Calculated properties

| crystal | case | theory | remark | molecular adsorption energy, E(surface + molecule) − E(surface) − E(molecule) [eV] |
|---|---|---|---|---|
| amorphous HfO2 with 6.7 OH per 100 Å² of surface | tetrakis(tert-butoxo)hafnium adsorbed on a full inhibitor layer of butanethiol (bound by BuSH + OH* → C4H9S* + H2O; 3.3 per nm²), in-plane cell area 1.19 nm² | rev-vdW-DF2//r2SCAN+rVV10 | not checked against measurements; crowded by its periodic images; one patch of a glass that a learned potential made | -0.95 |
| H-terminated Si(100)-(2×1), one H per surface dimer atom | acetic acid adsorbed, in-plane cell area 1.18 nm² | rev-vdW-DF2//r2SCAN+rVV10 | not checked against measurements | -0.32 |
| amorphous Si3N4 surface with 4.3 NH2 nm⁻² and 4.3 NH nm⁻² | trichloro(cyclopentadienyl)hafnium adsorbed on a full inhibitor layer of acetic acid (bound by AcOH + NH2* → C2H3O2* + NH3; 4.3 per nm²), in-plane cell area 1.16 nm² | ωB97M-V//r2SCAN+rVV10 | not checked against measurements; one patch of a glass that a learned potential made; the slab has a lower form | -1.27 |
| amorphous SiO2 slab bearing 4.1 surface Si-CH3 groups per nm² | (cyclopentadienyl)tris(dimethylamido)hafnium adsorbed, in-plane cell area 1.45 nm² | optB88-vdW//r2SCAN+rVV10 | not checked against measurements; one patch of a glass that a learned potential made; the slab may have a lower form | -1.05 |
| clean Ru(0001) | MoO2Cl2 adsorbed on a full inhibitor layer of 3-hexyne (bound by hexyne → C6H9* + ½ H2; 3.2 per nm²), less one molecule per cell,, in-plane cell area 1.57 nm² | rev-vdW-DF2//r2SCAN+rVV10 | not checked against measurements | -0.47 |
| TiN(111) surface with 1 ML of F at the lattice positions of the next N layer | aniline adsorbed, in-plane cell area 0.93 nm² | optB88-vdW//r2SCAN+rVV10 | not checked against measurements | -0.65 |
| clean Cu(111) | H2 adsorbed on a full inhibitor layer of acetic acid (bound by AcOH → C2H3O2* + ½ H2; 6.7 per nm²), in-plane cell area 1.48 nm² | rev-vdW-DF2//r2SCAN+rVV10 | r2SCAN+rVV10 missed its lab check on layers' densities and losses | -0.01 |
| clean W(110) | HfI4 adsorbed on a full inhibitor layer of (dimethylamino)trimethylsilane (bound by SiMe3(NMe2) → SiC5H14N* + ½ H2; 2.0 per nm²), less one molecule per cell,, in-plane cell area 1.48 nm² | r2SCAN+rVV10 | not checked against measurements | -4.85 |
| clean Mo(110) | tetraisopropoxohafnium adsorbed, in-plane cell area 1.54 nm² | optB88-vdW//r2SCAN+rVV10 | not checked against measurements | -3.37 |
| amorphous Al2O3 with 7.2 OH per 100 Å² of surface | MoF6 adsorbed on a full inhibitor layer of butylphosphonic acid (bound by BuPO3H2 + OH* → PC4H10O3* + H2O; 5.4 per nm²), in-plane cell area 1.11 nm² | rev-vdW-DF2//r2SCAN+rVV10 | not checked against measurements; one patch of a glass that a learned potential made; the reference layer relaxed to a lower form; the slab has a lower form | -0.30 |